Simulation summary

Sr2PbO4-type Cd$_{2}$SnO$_{4}$, (0 1 0) slab, 5.0 Å film by LDA (remark: doubtful: it includes the strain energy of another functional's geometry) → specific surface energy 1.15 J m⁻²
IrInBi (space group F-43m), (110) surface, 6.8 Å film by LDA → specific surface energy 0.97 J m⁻²
Li$_{4}$NiPdAs$_{4}$ (space group No. 12), (1 0 0) slab, 6.3 Å film by PET-OMat-S (machine-learned potential) → specific surface energy 0.25 J m⁻²
Ga$_{2}$Al$_{2}$PAs$_{3}$ (space group No. 160), (11$\bar{2}$0) slab, 5.9 Å film by r²SCAN+rVV10 (remark: doubtful: it includes the strain energy of another functional's geometry) → specific surface energy 1.00 J m⁻²
antifluorite Li$_{2}$O, (1 1 1) slab, 8.0 Å film by rigid-ion Morse (force field) → specific surface energy 0.65 J m⁻²
Ni2AsSb (space group P-6m2), (11-20) surface, 5.6 Å film by GGA-PBEsol → specific surface energy 1.21 J m⁻²
MgCdTe$_{2}$ (space group No. 160), (11$\bar{2}$0) slab, 13.9 Å film by GGA-PBE → specific surface energy 0.26 J m⁻²
Nb2WVO8 (space group Cmm2), (010) surface, 6.8 Å film by GGA-PBEsol (remark: not the ground state; doubtful) → specific surface energy 0.98 J m⁻²
Cd$_{3}$Hg$_{2}$S$_{4}$Se (space group No. 160), (11$\bar{2}$0) slab, 4.2 Å film by r²SCAN (remark: doubtful: it includes the strain energy of another functional's geometry) → specific surface energy 0.28 J m⁻²
Ba$_{2}$LiOsO$_{6}$ (space group No. 225), (1 1 0) slab, 5.7 Å film by PET-OMAD-S (machine-learned potential) → specific surface energy 0.68 J m⁻²
Li$_{2}$TaNbO$_{6}$ (space group No. 148), (11$\bar{2}$0) slab, 10.4 Å film by WC (remark: doubtful: it includes the strain energy of another functional's geometry) → specific surface energy 1.05 J m⁻²
LuTe (space group P63/mmc), (11-20) surface, 10.0 Å film by GGA-PBE (remark: doubtful: it includes the strain energy of another functional's geometry) → specific surface energy 0.71 J m⁻²
RuVO$_{4}$ (space group No. 14), (0 1 0) slab, 7.2 Å film by PET-OMat-S (machine-learned potential) → specific surface energy 1.28 J m⁻²
PdNiSi$_{2}$ (space group No. 31), (0 1 0) slab, 16.1 Å film by PET-OMat-S (machine-learned potential) → specific surface energy 1.45 J m⁻²
fcc Cu, (1 1 1) slab, 16.5 Å film by PBEsol+D3(BJ) (remark: doubtful: it includes the strain energy of another functional's geometry) → specific surface energy 2.58 J m⁻² [experiment: Cu (Fm-3m): mean surface energy 1.67 J/m²]
CoAgAl$_{2}$ (space group No. 123), (1 1 0) slab, 8.0 Å film by LDA (remark: doubtful: it includes the strain energy of another functional's geometry) → specific surface energy 1.70 J m⁻²
quartz (SiO$_{2}$) (space group No. 152), (0001) slab, 7.3 Å film by SevenNet-l3i5 (machine-learned potential) → specific surface energy 2.19 J m⁻² [experiment: SiO2 (quartz, P3121): mean surface energy 0.78 J/m² (powder)]
HfRe2 (space group P63/mmc), (10-10) surface, 9.0 Å film by r²SCAN (remark: doubtful: it includes the strain energy of another functional's geometry) → specific surface energy 3.08 J m⁻²
Na2MnCl4 (space group Pbam), (010) surface, 11.8 Å film by GGA-PBEsol → specific surface energy 0.26 J m⁻²
IrCo$_{3}$Ru$_{2}$ (space group No. 164), (10$\bar{1}$0) slab, 6.8 Å film by PET-OMat-S (machine-learned potential) → specific surface energy 2.45 J m⁻²
Ti$_{3}$CN$_{2}$ (space group No. 12), (1 0 0) slab, 13.5 Å film by LDA (remark: doubtful: it includes the strain energy of another functional's geometry) → specific surface energy 3.77 J m⁻²
rock-salt HfN (space group Fm-3m), (001) surface, 11.3 Å film by GGA-PBE → specific surface energy 1.47 J m⁻²
geikielite (MgTiO3) (space group R-3), (0001) surface, 4.7 Å film by GGA-PBE → specific surface energy 1.71 J m⁻²
In$_{2}$PSb (space group No. 166), (11$\bar{2}$0) slab, 8.0 Å film by MACE-MPA-0 (machine-learned potential) → specific surface energy 0.31 J m⁻²
FeMoSi2 (space group P21), (100) surface, 14.0 Å film by PET-OMat-S (machine-learned potential) → specific surface energy 2.59 J m⁻²
face-centered cubic Cs, (1 1 0) slab, 8.1 Å film by MACE-MPA-0 (machine-learned potential) → specific surface energy 0.00 J m⁻²
HfZrO$_{4}$ (space group No. 14), (0 0 1) slab, 5.4 Å film by PET-OMat-S (machine-learned potential) → specific surface energy 1.20 J m⁻²
LiCoF$_{4}$ (space group No. 14), (0 1 0) slab, 9.6 Å film by r²SCAN (remark: not the ground state) → specific surface energy 0.55 J m⁻²
delta-WN (space group P-6m2), (11-20) surface, 8.6 Å film by PET-OMat-S (machine-learned potential) → specific surface energy 1.75 J m⁻²
HfGa (space group P-6m2), (11-20) surface, 9.4 Å film by r²SCAN (remark: doubtful: it includes the strain energy of another functional's geometry) → specific surface energy 1.39 J m⁻²
L12 Pt$_{3}$Al, (1 1 1) slab, 4.5 Å film by RPBE (remark: doubtful: it includes the strain energy of another functional's geometry) → specific surface energy 1.35 J m⁻²
BaSrHf2O6 (space group I-42m), (100) surface, 8.7 Å film by GGA-PBEsol → specific surface energy 1.35 J m⁻²